{"formula": "patrónite (VS4)", "xc": "r2SCAN+rVV10 with independent particles and HSE06's gap, at long wavelengths", "long-wave birefringence by independent particles": 0.240, "long-wave refractive index by independent particles": 2.54}
{"formula": "α-Hg2MoO4", "xc": "r2SCAN with independent particles and HSE06's gap, at long wavelengths", "long-wave birefringence by independent particles": 0.464, "long-wave refractive index by independent particles": 2.47}
{"formula": "CaNb2O4", "sg": "Pbcm", "xc": "r2SCAN with independent particles and HSE06's gap, at long wavelengths", "long-wave birefringence by independent particles": 0.845, "long-wave refractive index by independent particles": 2.74}
{"formula": "Ge5S6", "sg": "C2/m", "xc": "r2SCAN+D4 with independent particles and HSE06's gap, at long wavelengths", "long-wave birefringence by independent particles": 0.354, "long-wave refractive index by independent particles": 2.59}
{"formula": "Sm2CuFeO6", "sg": "P21/c", "xc": "r2SCAN+U with independent particles and r2SCAN+U's gap, at long wavelengths", "long-wave birefringence by independent particles": 0.182, "long-wave refractive index by independent particles": 3.23}
{"formula": "K6LiCu3Si2As6", "sg": "R32", "xc": "r2SCAN with independent particles and HSE06's gap, at long wavelengths", "long-wave birefringence by independent particles": 1.158, "long-wave refractive index by independent particles": 2.98}
{"formula": "NbMoO4", "sg": "P-421m", "xc": "r2SCAN+U with independent particles and r2SCAN+U's gap, at long wavelengths", "long-wave birefringence by independent particles": 0.146, "long-wave refractive index by independent particles": 2.58}
{"formula": "Be3Si6H8F6", "sg": "C2", "xc": "r2SCAN with independent particles and HSE06's gap, at long wavelengths", "long-wave birefringence by independent particles": 0.356, "long-wave refractive index by independent particles": 1.82}
{"formula": "Li2BaSnS4", "sg": "I-42m", "xc": "r2SCAN+rVV10 with independent particles and HSE06's gap, at long wavelengths", "long-wave birefringence by independent particles": 0.016, "long-wave refractive index by independent particles": 2.17}
{"formula": "Sr2AgO3", "sg": "Cmcm", "xc": "r2SCAN with independent particles and HSE06's gap, at long wavelengths", "long-wave birefringence by independent particles": 0.306, "long-wave refractive index by independent particles": 2.43}
{"formula": "KCdAs", "sg": "P63/mmc", "xc": "r2SCAN+rVV10 with independent particles and HSE06's gap, at long wavelengths", "long-wave birefringence by independent particles": 1.336, "long-wave refractive index by independent particles": 3.26}
{"formula": "Si3F10", "sg": "C2", "xc": "r2SCAN with independent particles and HSE06's gap, at long wavelengths", "long-wave birefringence by independent particles": 0.124, "long-wave refractive index by independent particles": 1.33}